DFT results

With r2SCAN, we obtain for IrOsSc2 (space group Fm-3m, cubic) a plasma energy ħω_p (r2SCAN) of 7.12 eV, an electrical resistivity of a square nanowire 8 nm wide at 300 K (r2SCAN) of 9.1 μΩ-cm, a ρ_ph(77 K) from Ziman's formula with r2SCAN of 0.46 μΩ-cm, a Drude relaxation time at 300 K (r2SCAN) of 29.4 fs, a phonon-limited (1/ρ)(dρ/dT) at T = 300 K of 0.375 % per K and a r2SCAN electrical resistivity anisotropy ratio (max/min) of 1.00.

Calculations on AlSm2Ge6 (space group C2/m, monoclinic) with r2SCAN yield a plasma energy ħω_p (r2SCAN) of 3.09 eV, an electrical resistivity of a square nanowire 8 nm wide at 300 K (r2SCAN) of 62.8 μΩ-cm, a ρ_ph(77 K) from Ziman's formula with r2SCAN of 7.21 μΩ-cm, a Drude relaxation time at 300 K (r2SCAN) of 12.2 fs, a temperature coefficient of resistivity (TCR) due to electron-phonon scattering at 300 K, calculated with r2SCAN of 0.358 % per K and a ρ_max/ρ_min over crystal directions of 3.26.

Calculations on NbHf3C4 (space group R-3m, rhombohedral) with the bands' velocities (r²SCAN, with PBEsol's spin-orbit correction) yield a plasma energy ħω_p (r2SCAN) of 4.30 eV.

With r2SCAN, we obtain for antiperovskite InSc3N a plasma energy ħω_p (r2SCAN) of 2.97 eV, an electrical resistivity of a square nanowire 8 nm wide at 300 K (r2SCAN) of 49.1 μΩ-cm, a ρ_ph(77 K) from Ziman's formula with r2SCAN of 1.60 μΩ-cm, a Drude relaxation time at 300 K (r2SCAN) of 25.9 fs, a phonon-limited (1/ρ)(dρ/dT) at T = 300 K of 0.423 % per K and a r2SCAN electrical resistivity anisotropy ratio (max/min) of 1.00.

With r2SCAN, we obtain for Ti4GaN2 (space group Cmcm) a plasma energy ħω_p (r2SCAN) of 3.07 eV, an electrical resistivity of a square nanowire 8 nm wide at 300 K (r2SCAN) of 26.4 μΩ-cm, a Ziman resistivity ρ_e-ph at T = 77 K of 2.95 μΩ-cm, a Drude relaxation time at 300 K (r2SCAN) of 14.4 fs, a temperature coefficient of resistivity (TCR) due to electron-phonon scattering at 300 K, calculated with r2SCAN of 0.431 % per K and a r2SCAN electrical resistivity anisotropy ratio (max/min) of 4.07.

With r2SCAN, we obtain for In3Ag2Sr (space group C2/m, monoclinic) a plasma energy ħω_p (r2SCAN) of 4.30 eV, an electrical resistivity of a square nanowire 8 nm wide at 300 K (r2SCAN) of 30.7 μΩ-cm, a ρ_ph(77 K) from Ziman's formula with r2SCAN of 5.86 μΩ-cm, an electron momentum relaxation time at 300 K (Drude model) of 10.0 fs, a temperature coefficient of resistivity (TCR) due to electron-phonon scattering at 300 K, calculated with r2SCAN of 0.341 % per K and a r2SCAN electrical resistivity anisotropy ratio (max/min) of 3.11.

Calculations on Ta4SiB (space group P4/mcc, tetragonal) with the bands' velocities (r²SCAN, with PBEsol's spin-orbit correction) yield a plasma energy ħω_p (r2SCAN) of 3.50 eV.

With r2SCAN, we obtain for Ru3ZrC (space group Pm-3m, cubic) a plasma energy ħω_p (r2SCAN) of 4.18 eV, an electrical resistivity of a square nanowire 8 nm wide at 300 K (r2SCAN) of 36.9 μΩ-cm, a Ziman resistivity ρ_e-ph at T = 77 K of 1.35 μΩ-cm, a Drude relaxation time at 300 K (r2SCAN) of 24.2 fs, a temperature coefficient of resistivity (TCR) due to electron-phonon scattering at 300 K, calculated with r2SCAN of 0.380 % per K and a r2SCAN electrical resistivity anisotropy ratio (max/min) of 1.00.

Calculations on In5Cd5Mg2 (space group C2/m, monoclinic) with r2SCAN yield a plasma energy ħω_p (r2SCAN) of 8.22 eV, an electrical resistivity of a square nanowire 8 nm wide at 300 K (r2SCAN) of 24.0 μΩ-cm, a ρ_ph(77 K) from Ziman's formula with r2SCAN of 2.82 μΩ-cm, a Drude relaxation time at 300 K (r2SCAN) of 5.8 fs, a temperature coefficient of resistivity (TCR) due to electron-phonon scattering at 300 K, calculated with r2SCAN of 0.340 % per K and a ρ_max/ρ_min over crystal directions of 1.14.

Calculations on rock-salt NbC with r2SCAN yield a plasma energy ħω_p (r2SCAN) of 7.66 eV, an electrical resistivity of a square nanowire 8 nm wide at 300 K (r2SCAN) of 28.3 μΩ-cm, a ρ_ph(77 K) from Ziman's formula with r2SCAN of 3.00 μΩ-cm, a Drude relaxation time at 300 K (r2SCAN) of 3.6 fs, a temperature coefficient of resistivity (TCR) due to electron-phonon scattering at 300 K, calculated with r2SCAN of 0.400 % per K and a r2SCAN electrical resistivity anisotropy ratio (max/min) of 1.00.

Calculations on WNbB3 (space group Cmcm, orthorhombic) with the bands' velocities (r²SCAN, with PBEsol's spin-orbit correction) yield a plasma energy ħω_p (r2SCAN) of 5.61 eV.

Calculations on Ga3Cu2Y3 (space group Cmcm, orthorhombic) with r2SCAN yield a plasma energy ħω_p (r2SCAN) of 3.16 eV, an electrical resistivity of a square nanowire 8 nm wide at 300 K (r2SCAN) of 42.1 μΩ-cm, a ρ_ph(77 K) from Ziman's formula with r2SCAN of 9.75 μΩ-cm, a Drude relaxation time at 300 K (r2SCAN) of 9.1 fs, a phonon-limited (1/ρ)(dρ/dT) at T = 300 K of 0.352 % per K and a r2SCAN electrical resistivity anisotropy ratio (max/min) of 2.89.

With r2SCAN, we obtain for Cu3SrAs2 (space group C2/m, monoclinic) a plasma energy ħω_p (r2SCAN) of 3.23 eV, an electrical resistivity of a square nanowire 8 nm wide at 300 K (r2SCAN) of 36.9 μΩ-cm, a ρ_ph(77 K) from Ziman's formula with r2SCAN of 9.14 μΩ-cm, an electron momentum relaxation time at 300 K (Drude model) of 10.3 fs, a temperature coefficient of resistivity (TCR) due to electron-phonon scattering at 300 K, calculated with r2SCAN of 0.347 % per K and a r2SCAN electrical resistivity anisotropy ratio (max/min) of 4.00.

With r2SCAN, we obtain for ScCuSi (space group Pnma) a plasma energy ħω_p (r2SCAN) of 2.09 eV, an electrical resistivity of a square nanowire 8 nm wide at 300 K (r2SCAN) of 71.9 μΩ-cm, a ρ_ph(77 K) from Ziman's formula with r2SCAN of 5.64 μΩ-cm, a Drude relaxation time at 300 K (r2SCAN) of 22.6 fs, a phonon-limited (1/ρ)(dρ/dT) at T = 300 K of 0.392 % per K and a r2SCAN electrical resistivity anisotropy ratio (max/min) of 2.21.

Calculations on CuTi5Sb3 (space group P63/mcm, hexagonal) with the bands' velocities (r²SCAN, with PBEsol's spin-orbit correction) yield a plasma energy ħω_p (r2SCAN) of 2.55 eV.

Calculations on Ni2MgLaGe2 (space group P-3m1, trigonal) with r2SCAN yield a plasma energy ħω_p (r2SCAN) of 4.45 eV, an electrical resistivity of a square nanowire 8 nm wide at 300 K (r2SCAN) of 50.8 μΩ-cm, a ρ_ph(77 K) from Ziman's formula with r2SCAN of 9.75 μΩ-cm, a Drude relaxation time at 300 K (r2SCAN) of 5.3 fs, a temperature coefficient of resistivity (TCR) due to electron-phonon scattering at 300 K, calculated with r2SCAN of 0.346 % per K and a ρ_max/ρ_min over crystal directions of 2.10.

Calculations on Ti2HfN (space group Cmmm, orthorhombic) with the bands' velocities (r²SCAN, with PBEsol's spin-orbit correction) yield a plasma energy ħω_p (r2SCAN) of 3.55 eV.

With the bands' velocities (r²SCAN, with PBEsol's spin-orbit correction), we obtain for SnPdSe2 (space group Pmn21, orthorhombic) a plasma energy ħω_p (r2SCAN) of 2.30 eV.

Calculations on SnGaO2 (space group R-3m, rhombohedral) with the bands' velocities (r²SCAN, with PBEsol's spin-orbit correction) yield a plasma energy ħω_p (r2SCAN) of 6.59 eV.

Calculations on 211 MAX phase AlHf2C with r2SCAN yield a plasma energy ħω_p (r2SCAN) of 4.30 eV, an electrical resistivity of a square nanowire 8 nm wide at 300 K (r2SCAN) of 21.8 μΩ-cm, a Ziman resistivity ρ_e-ph at T = 77 K of 2.12 μΩ-cm, a Drude relaxation time at 300 K (r2SCAN) of 16.9 fs, a temperature coefficient of resistivity (TCR) due to electron-phonon scattering at 300 K, calculated with r2SCAN of 0.388 % per K and a r2SCAN electrical resistivity anisotropy ratio (max/min) of 3.73.

Calculations on Li2Ni3Zn4 (space group P-3m1) with r2SCAN yield a plasma energy ħω_p (r2SCAN) of 6.08 eV, an electrical resistivity of a square nanowire 8 nm wide at 300 K (r2SCAN) of 15.3 μΩ-cm, a ρ_ph(77 K) from Ziman's formula with r2SCAN of 1.26 μΩ-cm, a Drude relaxation time at 300 K (r2SCAN) of 16.8 fs, a temperature coefficient of resistivity (TCR) due to electron-phonon scattering at 300 K, calculated with r2SCAN of 0.367 % per K and a ρ_max/ρ_min over crystal directions of 1.23.

Calculations on Sn2Mg2Ba (space group P4/nmm, tetragonal) with r2SCAN yield a plasma energy ħω_p (r2SCAN) of 3.07 eV, an electrical resistivity of a square nanowire 8 nm wide at 300 K (r2SCAN) of 71.7 μΩ-cm, a ρ_ph(77 K) from Ziman's formula with r2SCAN of 12.13 μΩ-cm, a Drude relaxation time at 300 K (r2SCAN) of 9.6 fs, a temperature coefficient of resistivity (TCR) due to electron-phonon scattering at 300 K, calculated with r2SCAN of 0.341 % per K and a ρ_max/ρ_min over crystal directions of 16.20.

With the bands' velocities (r²SCAN, with PBEsol's spin-orbit correction), we obtain for In3AuZr4 (space group P4/mmm, tetragonal) a plasma energy ħω_p (r2SCAN) of 3.91 eV.

Calculations on Hf5N4 (space group R-3m) with r2SCAN yield a plasma energy ħω_p (r2SCAN) of 3.61 eV, an electrical resistivity of a square nanowire 8 nm wide at 300 K (r2SCAN) of 94.6 μΩ-cm, a ρ_ph(77 K) from Ziman's formula with r2SCAN of 11.75 μΩ-cm, a Drude relaxation time at 300 K (r2SCAN) of 4.8 fs, a temperature coefficient of resistivity (TCR) due to electron-phonon scattering at 300 K, calculated with r2SCAN of 0.396 % per K and a ρ_max/ρ_min over crystal directions of 1.13.

With r2SCAN, we obtain for alpha-Ta2C a plasma energy ħω_p (r2SCAN) of 3.85 eV, an electrical resistivity of a square nanowire 8 nm wide at 300 K (r2SCAN) of 38.4 μΩ-cm, a ρ_ph(77 K) from Ziman's formula with r2SCAN of 1.83 μΩ-cm, a Drude relaxation time at 300 K (r2SCAN) of 23.8 fs, a temperature coefficient of resistivity (TCR) due to electron-phonon scattering at 300 K, calculated with r2SCAN of 0.408 % per K and a ρ_max/ρ_min over crystal directions of 1.26.

With r2SCAN, we obtain for Ir3Pr2Si5 (space group Ibam, orthorhombic) a plasma energy ħω_p (r2SCAN) of 2.47 eV, an electrical resistivity of a square nanowire 8 nm wide at 300 K (r2SCAN) of 85.2 μΩ-cm, a ρ_ph(77 K) from Ziman's formula with r2SCAN of 13.85 μΩ-cm, a Drude relaxation time at 300 K (r2SCAN) of 8.8 fs, a temperature coefficient of resistivity (TCR) due to electron-phonon scattering at 300 K, calculated with r2SCAN of 0.374 % per K and a r2SCAN electrical resistivity anisotropy ratio (max/min) of 1.92.

Calculations on GaY5S4 (space group I4/m, tetragonal) with r2SCAN yield a plasma energy ħω_p (r2SCAN) of 3.84 eV, an electrical resistivity of a square nanowire 8 nm wide at 300 K (r2SCAN) of 38.6 μΩ-cm, a ρ_ph(77 K) from Ziman's formula with r2SCAN of 3.54 μΩ-cm, a Drude relaxation time at 300 K (r2SCAN) of 12.6 fs, a phonon-limited (1/ρ)(dρ/dT) at T = 300 K of 0.372 % per K and a r2SCAN electrical resistivity anisotropy ratio (max/min) of 1.27.

With r2SCAN, we obtain for Dy4S3 (space group R-3m, rhombohedral) a plasma energy ħω_p (r2SCAN) of 2.63 eV, an electrical resistivity of a square nanowire 8 nm wide at 300 K (r2SCAN) of 71.6 μΩ-cm, a ρ_ph(77 K) from Ziman's formula with r2SCAN of 9.73 μΩ-cm, an electron momentum relaxation time at 300 K (Drude model) of 13.7 fs, a temperature coefficient of resistivity (TCR) due to electron-phonon scattering at 300 K, calculated with r2SCAN of 0.355 % per K and a r2SCAN electrical resistivity anisotropy ratio (max/min) of 2.21.

Calculations on NbZrB3 (space group Cmcm, orthorhombic) with r2SCAN yield a plasma energy ħω_p (r2SCAN) of 4.12 eV, an electrical resistivity of a square nanowire 8 nm wide at 300 K (r2SCAN) of 28.5 μΩ-cm, a ρ_ph(77 K) from Ziman's formula with r2SCAN of 0.59 μΩ-cm, a Drude relaxation time at 300 K (r2SCAN) of 29.2 fs, a temperature coefficient of resistivity (TCR) due to electron-phonon scattering at 300 K, calculated with r2SCAN of 0.485 % per K and a r2SCAN electrical resistivity anisotropy ratio (max/min) of 1.37.

Calculations on CoZr6As2 (space group P-62m, hexagonal) with r2SCAN yield a plasma energy ħω_p (r2SCAN) of 3.25 eV, an electrical resistivity of a square nanowire 8 nm wide at 300 K (r2SCAN) of 35.6 μΩ-cm, a ρ_ph(77 K) from Ziman's formula with r2SCAN of 9.96 μΩ-cm, an electron momentum relaxation time at 300 K (Drude model) of 7.49 fs, a temperature coefficient of resistivity (TCR) due to electron-phonon scattering at 300 K, calculated with r2SCAN of 0.359 % per K and a r2SCAN electrical resistivity anisotropy ratio (max/min) of 3.89.

With r2SCAN, we obtain for Er3Nd2Te6 (space group C2/m, monoclinic) a plasma energy ħω_p (r2SCAN) of 3.81 eV, an electrical resistivity of a square nanowire 8 nm wide at 300 K (r2SCAN) of 59.2 μΩ-cm, a ρ_ph(77 K) from Ziman's formula with r2SCAN of 8.75 μΩ-cm, a Drude relaxation time at 300 K (r2SCAN) of 8.2 fs, a temperature coefficient of resistivity (TCR) due to electron-phonon scattering at 300 K, calculated with r2SCAN of 0.343 % per K and a r2SCAN electrical resistivity anisotropy ratio (max/min) of 1.52.

With r2SCAN, we obtain for Ag3ZnIn (space group P-1) a plasma energy ħω_p (r2SCAN) of 6.78 eV, an electrical resistivity of a square nanowire 8 nm wide at 300 K (r2SCAN) of 22.3 μΩ-cm, a Ziman resistivity ρ_e-ph at T = 77 K of 1.97 μΩ-cm, a Drude relaxation time at 300 K (r2SCAN) of 11.8 fs, a temperature coefficient of resistivity (TCR) due to electron-phonon scattering at 300 K, calculated with r2SCAN of 0.342 % per K and a r2SCAN electrical resistivity anisotropy ratio (max/min) of 1.66.